First-principles data

transition-state theory on r2SCAN+rVV10 run on AlN(0001) with 3/4 ML NH2 and 1/4 ML NH3 on the top-layer Al atoms, reaction N-H* + HfCpCl3 → N-Hf(C5H5)Cl2* + HCl (HfCpCl3 = trichloro(cyclopentadienyl)hafnium), 1.00 nm² cell, gas at 10 Pa (remark: this method missed its lab check on sticking probabilities; the adsorbed by-product has given its proton to another atom; the polar slab has an unscreened field) finished: log10(k_rev/s⁻¹) at 250 °C = 9.2
transition-state theory on optB88-vdW//r2SCAN+rVV10 run on clean tungsten (110) surface, reaction [C5H7O2]* + MoCl5 → Cl* + [C5H7O2]MoCl4* at a full inhibitor layer of acetylacetone (enol) (bound by Hacac → C5H7O2* + ½ H2; 2.7 per nm²), 1.48 nm² cell, gas at 10 Pa (remark: not checked against measurements; a lower path may exist; from a constrained structure, not a true saddle; other bonds change too; the top may be a constrained point on the way into the layer; with estimated vibrations) finished: log10(k_rev/s⁻¹) at 400 °C = 5.9
transition-state theory on rev-vdW-DF2//r2SCAN+rVV10 run on clean copper (111) surface, reaction C2H3O2* + H2O → AcOH + OH* at a full inhibitor layer of acetic acid (bound by AcOH → C2H3O2* + ½ H2; 6.7 per nm²), 1.48 nm² cell, gas at 10 Pa (remark: r2SCAN+rVV10 missed its lab check on layers' densities and losses) finished: log10(k_rev/s⁻¹) at 250 °C = 8.6, E_a for desorption of the gaseous product (Arrhenius, 250 °C) = 0.79 eV, decadic logarithm of the rate constant for release of the gaseous product from the surface in s⁻¹ at 250 °C = 11.3, log10 of the reaction probability per surface collision at 250 °C = -6.3
transition-state theory on rev-vdW-DF2//r2SCAN+rVV10 run on clean molybdenum (110) surface, reaction MoOCl4 → MoOCl3* + Cl* at a full inhibitor layer of acetic acid (bound by AcOH → C2H3O* + O* + ½ H2; 3.9 per nm²), 1.54 nm² cell, gas at 10 Pa (remark: not checked against measurements; from a constrained structure, not a true saddle; other bonds change too; with estimated vibrations) finished: log10(k_rev/s⁻¹) at 400 °C = 2.8
transition-state theory on r2SCAN+rVV10 run on clean ruthenium (0001) surface, reaction Ru(EtCp)(dmpd) → C14H19Ru* + H* (by C-H scission; Ru(EtCp)(dmpd) = (2,4-dimethylpentadienyl)(ethylcyclopentadienyl)ruthenium) at a full inhibitor layer of acetic acid (bound by AcOH → C2H3O2* + ½ H2; 7.6 per nm²), less one molecule per cell,, 1.57 nm² cell, gas at 10 Pa (remark: not checked against measurements; a product has no bond to the surface, and might desorb; with estimated vibrations) finished: log10(k_rev/s⁻¹) at 250 °C = 7.0
transition-state theory on rev-vdW-DF2//r2SCAN+rVV10 run on Cu2O(100) with 5.6 bridging OH/nm² (model of native copper oxide), reaction O-H* + Ru(cymene)(chd) → O-Ru(cymene)(chd·H)* (Ru(cymene)(chd) = (1,3-cyclohexadiene)(p-cymene)ruthenium), 1.43 nm² cell, gas at 10 Pa (remark: this method missed its lab check on sticking probabilities; a lower path may exist) finished: log10(k_rev/s⁻¹) at 250 °C = 9.0
transition-state theory on optB88-vdW//r2SCAN+rVV10 run on clean TiN(100) surface, reaction [C4H9S]* + HfCl4 → Cl* + [C4H9S]HfCl3 at a full inhibitor layer of butanethiol (bound by BuSH → C4H9S* + ½ H2; 5.6 per nm²), less one molecule per cell,, 1.78 nm² cell, gas at 10 Pa (remark: not checked against measurements; from a constrained structure, not a true saddle; in the adsorbed product the ligand only bridges to the surface; other bonds change too; the constraint may raise the top; the products lie above the transition state; the reference layer relaxed to a lower form; with estimated vibrations) finished: log10(k_rev/s⁻¹) at 250 °C = 8.6
transition-state theory on optB88-vdW//r2SCAN+rVV10 run on wurtzite CoO(0001) with 5.7 bridging OH per nm² (a model of cobalt's native oxide), reaction MoO2Cl2 → MoO2Cl* + Cl*, 1.40 nm² cell, gas at 10 Pa (remark: r2SCAN+rVV10 missed its lab check on sticking probabilities; other bonds change too; this method nearly closes the oxide's gap) finished: log10(k_rev/s⁻¹) at 250 °C = 6.1
transition-state theory on HSE06-D3(BJ)//r2SCAN+rVV10 run on a-Al2O3 with an OH site density of 7.2 sites/nm², reaction [C8H17S]* + MoCl5 → Cl* + [C8H17S]MoCl4 at a full inhibitor layer of 1-octanethiol (bound by OctSH + OH* → C8H17S* + H2O; 4.5 per nm²), 1.11 nm² cell, gas at 10 Pa (remark: not checked against measurements; from a constrained structure, not a true saddle; one patch of a glass that a learned potential made; the slab has a lower form; the top may be a constrained point on the way into the layer; with estimated vibrations) finished: log10(k_rev/s⁻¹) at 400 °C = 4.4, log10 of the reaction probability per surface collision at 400 °C = -5.6
transition-state theory on optB88-vdW//r2SCAN+rVV10 run on methyl-terminated amorphous SiO2 with residual OH (2.8 Si-CH3 and 1.4 OH per nm²), a model of SiOCH, reaction O-H* + Ru(PhEt)(Et-chd) → O-Ru(PhEt)(Et-chd·H)* (Ru(PhEt)(Et-chd) = (1-ethyl-1,4-cyclohexadiene)(ethylbenzene)ruthenium) at a full inhibitor layer of (dimethylamino)trimethylsilane (bound by SiMe3(NMe2) + H* → SiC3H9* + C2H7N; 0.7 per nm²), 1.45 nm² cell, gas at 10 Pa (remark: not checked against measurements; a spectator ligand has slipped on or left its metal; one patch of a glass that a learned potential made; the slab may have a lower form; with estimated vibrations) finished: log10(k_rev/s⁻¹) at 250 °C = 0.9
transition-state theory on HSE06-D3(BJ)//r2SCAN+rVV10 run on amorphous HfO2 with 6.7 OH per nm², reaction O-H* + Hf(OtBu)4 → O-Hf(OtBu)3* + tBuOH (Hf(OtBu)4 = tetrakis(tert-butoxo)hafnium) at a full inhibitor layer of aniline (bound by aniline + OH* → C6H6N* + H2O; 4.2 per nm²), less one molecule per cell,, 1.19 nm² cell, gas at 10 Pa (remark: not checked against measurements; a surface atom is drawn up, over an unknown barrier; an unconfirmed saddle; one patch of a glass that a learned potential made; with estimated vibrations) finished: log10(k_rev/s⁻¹) at 250 °C = 12.9, log10 of the reaction probability per surface collision at 250 °C = -14.9
transition-state theory on r2SCAN+rVV10 run on amorphous Si3N4 with 4.3 NH2 and 4.3 NH per nm², reaction [C4H10N]H* + HfCp(NMe2)3 → [C4H10N]Hf(C5H5)(NMe2)2* + HNMe2 (HfCp(NMe2)3 = (cyclopentadienyl)tris(dimethylamido)hafnium) at a full inhibitor layer of butylamine (bound by BuNH2 → C4H11N*; 1.7 per nm²), 1.16 nm² cell, gas at 10 Pa (remark: not checked against measurements; a product has no bond to the surface, and might desorb; an unconfirmed saddle; its edge-sharing tetrahedra may be unusually reactive; one patch of a glass that a learned potential made; other bonds change too; the slab has a lower form; with estimated vibrations) finished: log10(k_rev/s⁻¹) at 250 °C = 9.3
transition-state theory on optB88-vdW//r2SCAN+rVV10 run on bare WC(0001), ending in W, reaction Ru(EtCp)2 → C14H17Ru* + H* (by C-H scission; Ru(EtCp)2 = bis(ethylcyclopentadienyl)ruthenium), 0.88 nm² cell, gas at 10 Pa (remark: r2SCAN+rVV10 missed its lab check on sticking probabilities; crowded by its periodic images) finished: log10(k_rev/s⁻¹) at 250 °C = 3.9, log10 of the reaction probability per surface collision at 250 °C = 0.0
transition-state theory on rev-vdW-DF2//r2SCAN+rVV10 run on bare C54-TiSi2(001) slab, reaction HfCp2Me2 → C12H15Hf* + H* (by C-H scission; HfCp2Me2 = bis(cyclopentadienyl)dimethylhafnium), 1.57 nm² cell, gas at 10 Pa (remark: this method missed its lab check on sticking probabilities; a lower, reacted state exists; its electronic state is in doubt; other bonds change too; the slab has a lower form) finished: log10(k_rev/s⁻¹) at 250 °C = 12.6
transition-state theory on HSE06-D3(BJ)//r2SCAN+rVV10 run on a-Ta2O5 with an OH site density of 4.7 sites/nm², reaction MoCl5 → MoCl4* + Cl* at a full inhibitor layer of acetylacetone (enol) (bound by Hacac + OH* → C5H7O2* + H2O; 3.1 per nm²), 1.27 nm² cell, gas at 10 Pa (remark: not checked against measurements; a product has no bond to the surface, and might desorb; a surface atom is drawn up, over an unknown barrier; from a constrained structure, not a true saddle; one patch of a glass that a learned potential made; other bonds change too; the slab has a lower form; with estimated vibrations) finished: log10(k_rev/s⁻¹) at 400 °C = -3.0